Simulation summary

When TiTaNb₃ [P1̄] is calculated with HSE06 hybrid DFT, the density of states within about 0.4 eV of the Fermi level is 1.110 states/eV per atom. We ran r²SCAN+SOC on neutral interstitial P in BaPdP [P2₁3] (24-atom cell) and found that its density of states within about 0.4 eV of the Fermi level is 0.405 states/eV per atom. We ran vdW-DF on Y₈GaTe₄S₃ [R3̄m] and found that its density of states within about 0.4 eV of the Fermi level is 0.395 states/eV per atom. We ran r2SCAN meta-GGA on the neutral Nb vacancy in Ca₄HfNb₃N₈ [R3̄m] (32-atom cell) and found that its density of states within about 0.4 eV of the Fermi level is 0.184 states/eV per atom. We ran r²SCAN+SOC on Hf₆Al₂N [Fm3̄m] and found that its density of states within about 0.4 eV of the Fermi level is 0.747 states/eV per atom. We ran DFT (PBEsol) on a neutral Nb vacancy (site 1 of 2) in HfTa3Nb2N6 [P3m1] (48-atom cell) and found that its density of states within about 0.4 eV of the Fermi level is 0.271 states/eV per atom. When the neutral Al vacancy in CaMgAl₄ [F4̄3m] (48-atom cell) is calculated with r²SCAN+D3(BJ), the density of states within about 0.4 eV of the Fermi level is 0.478 states/eV per atom. When Ga substituting for Pb in Ca5Pb3 [P63/mcm] (1 in 12) is calculated with DFT-LDA, the density of states within about 0.4 eV of the Fermi level is 0.660 states/eV per atom.